{"compound": "cubic intermetallic W6PtAg", "space_group": "Pm-3, no. 200", "method": "PET-OMAD-S (machine-learned potential)", "longitudinal wave speed cL in a polycrystal [km/s]": 4.582, "transverse elastic wave velocity in the polycrystal [km/s]": 2.067, "θD^el [K]": 277.8}
{"compound": "Ga2TaAsO8", "space_group": "Cmmm", "system": "-2.4% biaxial strain in the (010) plane", "method": "HSE", "volume [Å^3/atom]": 10}